Crystal  Space group  Case  Functional  Remark  Maximum local spin moment [Bohr magnetons]  expt.
cubic copper cobaltite  Fd-3m  -  LDA  -  0.000  -
B2 MnAu  Pm-3m  biaxial ε<sub>∥</sub> = -1.5%, (111) plane  AM05  doubtful: differences from other cells or methods may come from unequal k-meshes, smearings or other settings  3.846  unstrained MnAu (CsCl type, tetragonally distorted at room temperature, P4/mmm): ordered moment 4.6 μB (for Mn, extrapolated to 0 K)